Simulation summary

| crystal | space group | system | theory | remark | result |
|---|---|---|---|---|---|
| Zr2Ti2CrN5 | Cm | spins parallel | PBEsol | - | net magnetic moment μ 0.21 μB/atom |
| ordered CoAl0.5In0.5 | P-3m1 | on the lattice of Rh2AlIn | r2SCAN | - | mean density of states in a window of roughly ±0.4 eV centred on E_F 0.843 states/eV per atom; DOS spin polarization near E_F -39.93 %; maximum atom-resolved spin moment 1.175 μB |
| TlHBr2 | I4/mcm | - | PBEsol | - | hole eff. mass (directional harmonic avg.) 0.513 m0; shear modulus (VRH average) 7.19 GPa; polycrystalline Young's modulus (Hill) 19.08 GPa; c11 31.24 GPa; c12 18.98 GPa |
| IrAsTe | Pca21 | -1.5% uniaxial strain along [010] | mBJ | doubtful | hole eff. mass (directional harmonic avg.) 0.351 m0 |